First-principles data

formula & symmetry & case & functional & remark & result \\
\hline
trigonal Ag$_5$RhPt$_2$ & P3m1, no. 156 & - & MACE-MPA-0 (machine-learned potential) & - & E$_f$ 0.07 eV per atom \\
monoclinic Co$_2$FeNi$_6$ & C2/m, no. 12 & - & GGA-PBEsol & - & average volume per atom 10.5 Å³/atom \\
Hf3Zr3PdSb2 & P-62m & - & PET-OMat-S (machine-learned potential) & - & bulk modulus B 118 GPa \\
FeCu3Ni3 & I4mm & - & HSE & doubtful: it relaxed to a cell whose proportions differ from the given one's by over 8% & D(E) averaged from about 0.2 eV below to about 0.2 eV above E$_F$ 0.366 states/eV per atom; degree of spin polarisation around E$_F$ -37.80 %; largest on-site spin moment 3.307 μB \\
Ba3OS2 & P-3m1 & P3m1 order with 33% unlike pairs & HSE & - & average volume per atom 28.5 Å³/atom \\
monoclinic Mg$_2$V$_3$O$_8$ & C2/m, no. 12 & - & GGA-PBEsol & - & D(E) averaged from about 0.4 eV below to about 0.4 eV above E$_F$ 0.379 states/eV per atom; degree of spin polarisation around E$_F$ 48.04 %; largest on-site spin moment 0.800 μB \\
PtSSe & P3m1 & -3% biaxial strain in the (0001) plane & rev-vdW-DF2 & - & elastic strain energy 18.81 meV atom⁻¹; average in-plane stress (tensile positive) -5.079 GPa \\
orthorhombic PbCd$_4$Se$_5$ & Imm2, no. 44 & uniaxial strain ε = -1.5% along [001] & HSE12 & - & calculated bandgap energy 2.16 eV \\